Computed values

crystal & space group & functional & result \\
\hline
YCuOSe & P4/nmm & PBEsol & C13 62.24 GPa; C33 113.6 GPa; C44 31.07 GPa; ν (Hill average) 0.305; longitudinal sound velocity vl (polycrystalline) 4.781 km s⁻¹; speed of sound (shear waves, polycrystal) 2.530 km s⁻¹ \\
tetragonal Fe5V4Nb & P4/mmm & PBEsol & C13 199.3 GPa; C33 342.5 GPa; C44 85.22 GPa; max. atomic spin moment ms 0.952 Bohr magnetons; ν (Hill average) 0.348; longitudinal sound velocity vl (polycrystalline) 6.609 km s⁻¹ \\
MnFe2Co9 & P4/mmm & PBEsol & C13 184.2 GPa; C33 315.0 GPa; C44 153.2 GPa; max. atomic spin moment ms 2.374 Bohr magnetons; ν (Hill average) 0.294 \\
Fe4CoPd2Ni & P4mm & PBEsol & C13 180.1 GPa; C33 277.8 GPa; C44 119.3 GPa; max. atomic spin moment ms 2.915 Bohr magnetons; ν (Hill average) 0.320; longitudinal sound velocity vl (polycrystalline) 5.749 km s⁻¹ \\